Calculations on the reaction cyclo[CCH(O)CH2CHCHCH]* → cyclo[CCH(O)CHCHCHCH]* + H* on Ru(10-11) with harmonic transition-state theory on RPBE//rev-vdW-DF2 yield a 200 °C forward rate constant, log10(k/s⁻¹) of 8.9, a 300 °C forward rate constant, log10(k/s⁻¹) of 9.6, a 400 °C forward rate constant, log10(k/s⁻¹) of 10.1 and a log₁₀(k_−1/s⁻¹), reverse step, per site with θ = 1 for each reacting adsorbate, T = 300 °C of 5.4. Calculations on a Cl atom (in Cl3OW; bonded to W) of reacted WOCl4 (split into Cl3OW (on Al and Ru) and Cl (on Al and Ru)) on bare RuAl(110) (coverage 1.00 per nm²) with r2SCAN ΔSCF on r2SCAN+rVV10 geometries (remark: its lab check passed, but had no case like this; other products may be lower) yield a Cl 2p3/2 core-level binding energy relative to E_F (calibrated against one experimental peak) of 198.55 eV. With PBE0-D3(BJ)//ωB97X-D3(BJ), we obtain for dissociative ionization of gaseous RuH(PF3) to RuH⁺ + PF3 + 2e⁻ by electron impact (remark: not checked against measurements; a ground state's spin is unsure) a thermodynamic threshold (T = 0 K) of 10.31 eV. With r²SCAN, we obtain for interstitial Pt in 4H-SiC in P63mc (net spin 0 μB at charge +2 and 1 μB at charge +1) (remark: such values missed their lab check) a Franck–Condon shift d_FC in charge state +2, from the geometry of charge state +1 of 0.59 eV, an electron–phonon coupling strength (Huang–Rhys factor) in charge state +2, from the geometry of charge state +1 of 21, an effective phonon frequency ħΩ for charge state +2 in the +2/+1 configuration coordinate diagram of 24 meV, a Franck–Condon shift d_FC in charge state +1, from the geometry of charge state +2 of 0.45 eV, an electron–phonon coupling strength (Huang–Rhys factor) in charge state +1, from the geometry of charge state +2 of 17 and an effective phonon frequency ħΩ for charge state +1 in the +2/+1 configuration coordinate diagram of 22 meV.